Computed values

Q: What does PBE give for the orthorhombic WVO4 (010) surface (Cmmm) (6.7 Å film)?
A: The E_vac − EF is 5.6 eV.

Task: estimate the PET-OMat-S (machine-learned potential) result for a neutral silver vacancy defect (Vac_{Ag}) in Heusler AuAgZn2 (32-atom cell, from the pure elements).
Answer: defect formation enthalpy ΔHf 0.1 eV

Q: What does PBEsol give for the tetragonal CeRh2P2 (100) surface (P4/nmm) (8.2 Å film)?
A: The mean NN distance is 2.436 Å, the slab thickness d between the centres of the outermost atoms is 6.635 Å and the shortest interatomic distance d_min is 2.264 Å.

Q: What does r2SCAN give for GaAlP2 (P3m1)?
A: The atomic volume is 20 Å³ per atom.